DFT results

1. AlZn$_{2}$LiO$_{4}$ in Pmn2$_{1}$: r2SCAN+rVV10 calculated density 4.39 g/cm³, energy relative to competing phases 18 meV/atom, cohesive energy per atom 4.84 eV atom⁻¹
2. Y$_{2}$Ba$_{3}$O$_{6}$ in Cmce: r2SCAN meta-GGA calculated density 5.53 g/cm³, energy relative to competing phases 45 meV/atom, cohesive energy per atom 6.09 eV atom⁻¹
3. Sn$_{2}$CdMgAs$_{4}$(121) surface in I$\bar{4}$: r2SCAN meta-GGA surface formation energy 0.65 J m-2
4. LiGe$_{3}$P$_{3}$ in P4/m: r2SCAN+rVV10 calculated density 3.32 g/cm³, energy relative to competing phases 55 meV/atom, cohesive energy per atom 3.65 eV atom⁻¹